zircon-type ZrSiO$_4$, Ce replacing Si (Ce$_{\mathrm{Si}}$) by DD-RSH-CAM (remark: a charge may not be stable; not checked against measurements) => zero-phonon energy for hole capture at a centre of charge -1 5.52 eV, lattice relaxation energy for hole capture by the -1 charge state 1.39 eV, mean phonon energy of the q → q + 1 hole-capture transition with q = -1 83 meV, HR factor S, lower limit (h⁺ capture, charge state -1) 16.7, classical hole capture barrier from the configuration coordinate diagram (initial charge -1) 3.09 eV, emission peak energy for radiative hole capture in charge state -1 4.14 eV